Computed values

r²SCAN run on Al4Ni5CoFe2 (P-3m1, #164) finished: theoretical density = 6.79 g/cm^3, decomposition energy (negative if stable) = 61 meV atom⁻¹, cohesive energy per atom = 4.76 eV/atom, electronic DOS g(E_F) = 0.69 per eV per atom
r²SCAN run on NbZrO4 (P-1, #2) finished: theoretical density = 6.00 g/cm^3, decomposition energy (negative if stable) = 59 meV atom⁻¹, cohesive energy per atom = 7.12 eV/atom
r²SCAN run on AuBO2 (R-3c) finished: theoretical density = 6.90 g/cm^3, decomposition energy (negative if stable) = 170 meV atom⁻¹, cohesive energy per atom = 5.27 eV/atom
GGA-PBEsol run on GaLu3C (Pm-3m, #221) finished: theoretical density = 10.02 g/cm^3, decomposition energy (negative if stable) = -73 meV atom⁻¹, electronic DOS g(E_F) = 0.10 per eV per atom
r2SCAN+U run on Ti2Ge2O5 (P2221) finished: theoretical density = 4.50 g/cm^3, decomposition energy (negative if stable) = 68 meV atom⁻¹, electronic DOS g(E_F) = 0.02 per eV per atom
r²SCAN run on CaAl2SiC3 (Pnma) finished: theoretical density = 3.07 g/cm^3, decomposition energy (negative if stable) = 134 meV atom⁻¹, cohesive energy per atom = 5.46 eV/atom
r2SCAN+rVV10 run on Ge5Se4S (Pnma) finished: theoretical density = 5.11 g/cm^3, decomposition energy (negative if stable) = 18 meV atom⁻¹, cohesive energy per atom = 3.65 eV/atom
r2SCAN+rVV10 run on IrIBr2 (C2/m, #12), no spin finished: theoretical density = 7.02 g/cm^3, cohesive energy per atom = 3.33 eV/atom
r2SCAN+rVV10 run on Fe3Ni3Sb4 (C2/m) finished: theoretical density = 8.35 g/cm^3, decomposition energy (negative if stable) = 21 meV atom⁻¹, cohesive energy per atom = 4.22 eV/atom, electronic DOS g(E_F) = 0.42 per eV per atom
r²SCAN run on Ba3CS (I41/amd, #141) finished: theoretical density = 3.67 g/cm^3, decomposition energy (negative if stable) = 85 meV atom⁻¹, cohesive energy per atom = 4.27 eV/atom, electronic DOS g(E_F) = 0.78 per eV per atom
r²SCAN run on La4Ni3O10 (Cmce) finished: theoretical density = 7.15 g/cm^3, decomposition energy (negative if stable) = -2 meV atom⁻¹, cohesive energy per atom = 6.11 eV/atom, electronic DOS g(E_F) = 0.11 per eV per atom; vs observed: La4Ni3O10 (Fmmm): density = 7.16 g/cm³ (powder, 298 K, from literature cell parameters, X-ray density)
r²SCAN run on Pb2ZrTiO6 (lead zirconate titanate 50/50) (P4mm, #99) finished: theoretical density = 7.82 g/cm^3, decomposition energy (negative if stable) = 21 meV atom⁻¹, cohesive energy per atom = 5.93 eV/atom
r²SCAN run on FeH (iron(I) hydride) (Fm-3m, #225) finished: theoretical density = 6.94 g/cm^3, decomposition energy (negative if stable) = 59 meV atom⁻¹, cohesive energy per atom = 3.44 eV/atom, electronic DOS g(E_F) = 0.40 per eV per atom
r²SCAN run on MoSc2N (P21/m, #11) finished: theoretical density = 5.38 g/cm^3, decomposition energy (negative if stable) = 48 meV atom⁻¹, cohesive energy per atom = 5.67 eV/atom, electronic DOS g(E_F) = 0.55 per eV per atom
r²SCAN run on KCuFe2S4 (Cc) finished: theoretical density = 3.00 g/cm^3, cohesive energy per atom = 3.99 eV/atom
r²SCAN run on Al2Ti2C3O (P-3m1, #164) finished: theoretical density = 3.88 g/cm^3, decomposition energy (negative if stable) = 164 meV atom⁻¹, cohesive energy per atom = 6.36 eV/atom, electronic DOS g(E_F) = 0.13 per eV per atom
r2SCAN+U run on AlRhO3 (R-3), no spin finished: theoretical density = 6.14 g/cm^3
r²SCAN run on AgInS2 (silver indium disulfide) (Fd-3m, #227) finished: theoretical density = 5.98 g/cm^3, decomposition energy (negative if stable) = 51 meV atom⁻¹; vs observed: AgInS2 (chalcopyrite, I-42d): density = 4.97 g/cm³
r²SCAN run on TaGa2O3 (P21/m, #11) finished: theoretical density = 5.79 g/cm^3, decomposition energy (negative if stable) = 305 meV atom⁻¹, cohesive energy per atom = 5.48 eV/atom, electronic DOS g(E_F) = 0.12 per eV per atom
r²SCAN run on VScLiO4 (Cmcm, #63) finished: theoretical density = 3.53 g/cm^3, decomposition energy (negative if stable) = 95 meV atom⁻¹, cohesive energy per atom = 6.05 eV/atom
r2SCAN+rVV10 run on HgGeTe2 (R-3m, #166) finished: theoretical density = 8.21 g/cm^3, decomposition energy (negative if stable) = 63 meV atom⁻¹, cohesive energy per atom = 2.50 eV/atom, electronic DOS g(E_F) = 0.38 per eV per atom
r²SCAN run on Y2MoN3 (Pnma) finished: theoretical density = 6.81 g/cm^3, decomposition energy (negative if stable) = 101 meV atom⁻¹, cohesive energy per atom = 6.13 eV/atom, electronic DOS g(E_F) = 0.13 per eV per atom
r²SCAN run on Zn3GdO4 (P21/m, #11) finished: theoretical density = 6.60 g/cm^3, decomposition energy (negative if stable) = 79 meV atom⁻¹, cohesive energy per atom = 4.58 eV/atom, electronic DOS g(E_F) = 0.02 per eV per atom
r²SCAN run on Mn3Si (Pm-3m) finished: theoretical density = 6.51 g/cm^3, cohesive energy per atom = 3.82 eV/atom, electronic DOS g(E_F) = 0.451 per eV per atom; vs observed: Mn3Si (β): density = 6.6 g/cm³ (phase stable above 600°, X-ray)